DFT-r2SCAN predicts that MnFe2Al3 (space group P4/mmm) (no spin) has an atomic volume of 11.7 Å^3/atom. PBEsol+DMFT at 600 K with a fixed double counting gives MnRuAs (space group No. 189) a magnetic-ion character at the poorer band edge in DMFT, set to 0 if gapless or if a wide band determines the gap of 0.00 % and a site-averaged persistent magnetic moment μ_Mn in DMFT of 3.58 μ_B. r2SCAN+U gives Sr6FeRh3O12 (space group R32) a mass density of 6.12 g/cm3 and a formation energy with respect to competing phases of 8 meV atom⁻¹. DFT-r2SCAN predicts that Zr5Ru19P12 (space group No. 189) (spin-paired calculation) has a mass density of 8.91 g/cm3, an E_coh per atom of 6.13 eV/atom and a DOS at EF of 0.385 per eV per atom. DFT-r2SCAN gives TiGa2 (space group No. 141) a mass density of 6.74 g/cm3, a formation energy with respect to competing phases of -25 meV atom⁻¹, an E_coh per atom of 3.94 eV/atom and a DOS at EF of 0.31 per eV per atom. derived from the RPA on formation and cohesion (on r2SCAN's orbitals) predicts that Na2SnF6 (space group No. 136) has an E_form(RPA) normalised by the number of F atoms of -4.35 eV. r2SCAN+rVV10 predicts that chalcopyrite LiInS2 (spin-paired calculation) has a mass density of 3.44 g/cm3 and an E_coh per atom of 3.73 eV/atom. In the lab, LiInS2 (Pna21) shows a density of 3.52 g/cm³ (single crystal, as-grown, yellowish). DFT-r2SCAN gives YTiSbO6 (space group No. 149) an E_form of -2.84 eV/atom.